| Formula | Space group | Method | Transverse speed of sound in a polycrystal [km/s] | Elastic Debye temperature [K] |
|---|---|---|---|---|
| Ga₂AlBN₄ | P4̄2m | LDA | 5.332 | 836.5 |